Calculated properties

With LDA, we obtain for TaIrCuNi3 [R3m] an electronic density of states near the Fermi level (within about 0.4 eV) of 0.949 states/eV per atom.
Calculations on a Pt_Li center in hexagonal RbLiCrO4 [P63] (1 in 6) with r²SCAN (remark: doubtful) yield a substitution energy E_sub of 5.05 eV.
Calculations on La2Rh3AuGa4 [P-4m2] with r²SCAN yield an a of 4.317 Å and a lattice parameter c of 10.35 Å.
Calculations on cubic ScPtPdIn [F-43m] with WC yield an electronic density of states near the Fermi level (within about 0.4 eV) of 0.494 states/eV per atom.
Calculations on orthorhombic MgHg2Hf3Ti3Ag3 [Cmm2] with HSE06 yield an electronic density of states near the Fermi level (within about 0.4 eV) of 0.357 states/eV per atom and a mixing enthalpy with respect to P4mm MgHfTiAg and P4mm HgHfTiAg of -22.51 meV per atom.
With r2SCAN+rVV10, we obtain for monoclinic SnHfSe3 [P21/m] a mean atomic volume of 26.8 Å3/atom.
Calculations on K substituting for Hf in Hf2Ge [I4/mcm] (1 in 16) with r²SCAN yield an a of 6.651 Å, a lattice parameter c of 5.349 Å, a doped-site bond distance d_avg, averaged over the 15 nearest neighbours of 3.298 Å and a per-atom volume change ΔV/V_0 of 2.714 %.
Calculations on the (001) surface plane of orthorhombic Y2GeSb [Cmcm] (4.1 Å film) with HSE06 yield a theoretical smallest valence-to-conduction band gap at the same k-point of 0.985 eV.
With MS-B86bl, we obtain for the (10-10) surface plane of rhombohedral BaPd2Au [R-3m] (6.7 Å film) a theoretical E_gap of 0.00 eV.
Calculations on the (100) surface plane of orthorhombic TiCu2 [Cmcm] (3.9 Å film) with r2SCAN+D3(BJ)-ATM yield a work function of 4.70 eV.
With WC, we obtain for a V_Au^0 center (next to 4 Ag and 8 Au) in tetragonal NiAu4Ag [P4/mmm] (24-atom cell, from the pure elements) (remark: doubtful: it includes the strain energy of another functional's geometry) a defect formation enthalpy ΔH_f of 1.21 eV.
Calculations on tetragonal B2AsP [P-4m2] with PBEsol (remark: doubtful) yield a total (electronic + ionic) dielectric constant of 9.8.
With PBEsol, we obtain for a nanosheet of monoclinic ordered MoS0.5SeTe0.5 [Cm] (1 layer) (remark: doubtful: it includes the strain energy of another functional's geometry) a ΔE_f of -0.66 eV/atom.
With r2SCAN+D4, we obtain for tetragonal LuAlH4F2 [I4/mmm] a theoretical E_gap of 3.10 eV.
Calculations on tetragonal Tl2CrFeF6 [I4/mmm] with MN15 yield a theoretical widest band gap in the vicinity of the Fermi level of 4.634 eV, a theoretical gap between the highest occupied and lowest unoccupied levels of 4.634 eV and a highest spin magnetic moment among all atomic sites of 3.763 Bohr magnetons.
Calculations on orthorhombic InGaS3 [Cmc21] with rev-vdW-DF2 yield a strong-absorption onset (α = 10 μm⁻¹) of 2.653 eV, a reflectivity at 589 nm of 27.18 %, a n(589 nm) of 3.168, a k (589 nm) of 0.170, a n(193 nm) of 2.285 and a k (193 nm) of 2.049.
Calculations on an O_i^0 center in hexagonal ScHfPd4Ga2 [P-6m2] (32-atom cell) with r²SCAN yield an electronic density of states near the Fermi level (within about 0.4 eV) of 0.479 states/eV per atom.
With PBEsol, we obtain for Cu substituting for Ni (5-fold site) in Y2CoNi3As4 [C222] (1 in 9) (remark: doubtful: it relaxed to a cell whose proportions differ from the given one's by over 8%) a substitution energy E_sub of 0.92 eV.
Calculations on orthorhombic RhPd6Pt2 [Immm] with r2SCAN+SOC yield an electronic density of states near the Fermi level (within about 0.4 eV) of 1.588 states/eV per atom and a mixing enthalpy with respect to I4/mmm RhPt8 and I4/mmm RhPd8 of -17.36 meV per atom.
Calculations on the (110) surface plane of tetragonal Fe4PtPd2Ni3 [P4mm] (7.4 Å film) with PBEsol yield a work function of 4.85 eV.
With HSE06, we obtain for rhombohedral K3LaBr6 [R-3] a theoretical smallest valence-to-conduction band gap at the same k-point of 5.859 eV.
With PET-OMAD-S (machine-learned potential), we obtain for orthorhombic TiSn2 [Fddd] a mean atomic volume of 21.6 Å3/atom.
With r²SCAN, we obtain for the (10-10) surface of WPt3 [P63/mmc] (9.5 Å film) an average nearest-neighbor distance of 2.665 Å, an extent of the slab's atomic coordinates along the surface normal of 7.743 Å and a shortest interatomic distance of 2.597 Å.
Calculations on tetragonal ordered KNa0.5Li0.5Te [P-4m2] with PBEsol yield a mean atomic volume of 31.9 Å3/atom.
Calculations on a B_i^0 center in cubic Ti3ZnN [Pm-3m] (35-atom cell) with HSEsol yield an electronic density of states near the Fermi level (within about 0.4 eV) of 0.444 states/eV per atom.
With optB86b-vdW+U+SOC, we obtain for Mn substituting for Ag in LaAgO [P4/nmm] (1 in 8) (remark: doubtful: the moment doesn't fit the electron count, so bands are partly filled on this k-mesh) a net spin magnetization integrated over the cell of 5.152 Bohr magnetons, a highest spin magnetic moment among all atomic sites of 4.575 Bohr magnetons and a largest single-atom μ_orb (magnitude) of 0.001 Bohr magnetons.
With r²SCAN, we obtain for orthorhombic ScZnSn [Pnma] an a of 6.796 Å, a lattice parameter b of 4.298 Å and a lattice parameter c of 8.278 Å.
Calculations on a Pt_Ag center in hexagonal BaPdAg [P-6m2] (1 in 12) with r²SCAN (remark: doubtful) yield a substitution energy E_sub of -0.80 eV.
With PBEsol, we obtain for a neutral Si-on-Ge antisite in SnGe4SiN8 [I-4] (28-atom cell) a theoretical widest band gap in the vicinity of the Fermi level of 1.699 eV and a theoretical gap between the highest occupied and lowest unoccupied levels of 1.699 eV.
Calculations on the (10-11) surface plane of hexagonal YMn6Ge6 [P6/mmm] (7.7 Å film) with r²SCAN yield an E_surf of 1.31 J/m2.
With HSEsol, we obtain for a nanosheet of monoclinic Bi2Sb4SeTe8 [Cm] (1 layer) a theoretical E_gap of 1.10 eV.
Calculations on monoclinic BaSrSH2 [C2/m] with PBEsol yield a longitudinal acoustic velocity (polycrystalline average) of 4.347 km/s, a transverse sound velocity v_t of the polycrystalline aggregate of 2.490 km/s and a Debye temperature derived from elastic moduli of 291.3 K.